Calculated properties

Within r2SCAN meta-GGA, a neutral Sr vacancy (next to 1 Au, 8 Sn and 5 Sr) in Sr5Au2Sn5 (C2/m) (36-atom cell) is found to have an electronic density of states near the Fermi level (within about 0.4 eV) of 0.539 states/eV per atom.
P substituting for Sn in kesterite Cu2ZnSnSe4 (I-4) (1 in 4) was studied in DFT-LDA (remark: doubtful: it includes the strain energy of another functional's geometry), where its ΔE_sub equals 1.60 eV.